Relaxed structures from a DFT study of a recoiling S atom in MoS2; 2H polytype, bonded to 3 Mo, 150-atom cell at 0 K, at r2SCAN+rVV10's lattice, 128° from pointing at a bonded neighbour, on a line that passes 0.2 Å from the Mo atom 4.7 Å ahead

They can include metastable forms, forms that only their symmetry keeps from distorting, and reference structures, such as a clean host or a free molecule. Many lattices were held, and may come from another functional. Learned potentials proposed many of the starting structures, and made any amorphous part.

A supercell after a recoil (50 Mo and 100 S atoms), relaxed in r2SCAN:
150
Lattice="6.3464 5.4961 -12.4355 1.5866 8.2442 12.4355 15.8659 0 0" pbc="T T T"
S 14.266 6.408 -10.965
S 17.42 6.402 -10.967
S 11.083 6.417 -10.903
S 20.632 6.433 -10.862
S 7.871 6.446 -10.64
Mo 11.125 4.569 -9.364
Mo 14.279 4.581 -9.397
Mo 17.433 4.587 -9.384
Mo 12.715 7.334 -9.396
Mo 15.841 7.338 -9.417
Mo 18.959 7.348 -9.411
Mo 7.975 4.518 -9.253
Mo 20.603 4.597 -9.311
Mo 9.594 7.321 -9.254
Mo 22.07 7.411 -9.182
S 9.603 3.541 -7.793
S 6.323 3.661 -7.754
S 12.716 3.651 -7.831
S 15.854 3.671 -7.831
S 18.996 3.666 -7.796
S 11.255 6.402 -7.794
S 14.296 6.416 -7.846
S 17.393 6.43 -7.846
S 20.402 6.433 -7.793
S 8.59 6.033 -7.423
S 6.976 6.972 -6.786
S 4.818 4.648 -4.658
S 11.11 4.582 -4.691
S 14.294 4.58 -4.704
S 17.481 4.583 -4.7
S 12.696 7.326 -4.691
S 15.896 7.326 -4.699
S 19.14 7.328 -4.662
S 7.904 9.997 -4.658
S 20.679 9.995 -4.661
S 11.091 10.057 -4.672
S 14.29 10.069 -4.691
S 17.492 10.057 -4.682
S 7.911 4.627 -4.64
S 9.47 7.329 -4.64
Mo 15.885 3.661 -3.154
Mo 3.195 3.674 -3.138
Mo 6.357 3.691 -3.102
Mo 9.532 3.668 -3.13
Mo 12.708 3.66 -3.149
Mo 4.82 6.436 -3.069
Mo 7.905 6.432 -3.069
Mo 11.112 6.406 -3.13
Mo 14.298 6.409 -3.148
Mo 17.486 6.408 -3.143
Mo 6.358 9.102 -3.068
Mo 9.502 9.142 -3.101
Mo 19.082 9.139 -3.112
Mo 12.701 9.153 -3.137
Mo 15.886 9.152 -3.143
S 3.179 1.833 -1.59
S 6.357 1.829 -1.578
S 9.539 1.826 -1.589
S 12.712 1.824 -1.6
S 15.881 1.828 -1.602
S 4.759 4.596 -1.55
S 11.128 4.572 -1.588
S 14.3 4.575 -1.6
S 17.466 4.576 -1.596
S 12.712 7.32 -1.589
S 15.889 7.319 -1.595
S 19.063 7.305 -1.554
S 11.115 10.072 -1.578
S 14.295 10.069 -1.592
S 17.47 10.069 -1.587
S 20.659 10.072 -1.554
S 7.959 4.594 -1.549
S 6.362 7.322 -1.512
S 9.523 7.304 -1.548
S 7.919 10.075 -1.549
S 6.305 3.684 1.505
S 9.478 3.681 1.469
S 12.657 3.683 1.459
S 4.735 6.411 1.532
S 7.896 6.433 1.5
S 11.07 6.44 1.469
S 14.27 6.446 1.467
S 17.448 6.393 1.533
S 6.333 9.18 1.533
S 9.48 9.185 1.507
S 12.688 9.175 1.471
S 15.87 9.165 1.492
S 19.037 9.16 1.52
S 11.089 11.926 1.534
S 14.273 11.912 1.494
S 17.453 11.901 1.493
S 20.64 11.919 1.535
S 3.142 3.634 1.579
S 15.85 3.648 1.571
S 7.942 11.947 1.581
Mo 7.908 4.595 3.043
Mo 11.067 4.602 3.012
Mo 14.221 4.639 3.023
Mo 9.493 7.341 3.043
Mo 12.671 7.345 3.019
Mo 15.849 7.342 3.05
Mo 11.111 10.053 3.042
Mo 14.278 10.076 3.039
Mo 4.736 4.586 3.094
Mo 17.425 4.59 3.122
Mo 6.326 7.338 3.074
Mo 19.024 7.335 3.081
Mo 7.914 10.091 3.096
Mo 17.444 10.08 3.057
Mo 20.61 10.083 3.082
S 6.354 3.669 4.611
S 9.5 3.676 4.576
S 12.628 3.702 4.571
S 15.735 3.848 4.641
S 4.748 6.424 4.636
S 7.923 6.416 4.607
S 11.086 6.422 4.576
S 17.427 6.447 4.637
S 14.235 6.454 4.588
S 9.517 9.149 4.613
S 12.697 9.143 4.59
S 6.328 9.16 4.637
S 15.852 9.166 4.604
S 19.019 9.169 4.629
S 3.163 3.684 4.68
S 3.179 7.309 7.741
S 6.355 7.325 7.748
S 9.533 7.325 7.745
S 12.711 7.309 7.737
S 15.879 7.308 7.735
S 4.783 10.084 7.741
S 11.112 10.08 7.745
S 14.291 10.071 7.732
S 17.47 10.071 7.729
S 7.945 10.101 7.763
Mo 1.59 6.394 9.297
Mo 4.765 6.405 9.299
Mo 7.946 6.407 9.295
Mo 11.126 6.403 9.292
Mo 14.302 6.392 9.293
Mo 3.187 9.155 9.285
Mo 6.358 9.162 9.299
Mo 9.533 9.16 9.299
Mo 12.708 9.152 9.287
Mo 15.881 9.151 9.281
S 3.178 7.328 10.846
S 6.357 7.324 10.848
S 9.536 7.321 10.844
S 12.714 7.32 10.84
S 15.878 7.325 10.841
